r2SCAN+rVV10 gives NH4Eu(SO4)2 (P21/c, #14) a spin splitting between the valence band edges of 0.08 eV and an energy separation between the spin-up and spin-down conduction band minima of 3.93 eV. DFT-r2SCAN gives Sr2ZnInO5 (Cmc21, #36) a spin splitting between the valence band edges of 0.17 eV and an energy separation between the spin-up and spin-down conduction band minima of 2.37 eV.